We ran the study of adsorption in HSE06 (starting from r2SCAN+rVV10's structures) on the (11-1) surface of NaHoCl4 (sodium holmium chloride) in P-1 and found that its adsorption energy of CO by HSE06 is -0.33 eV.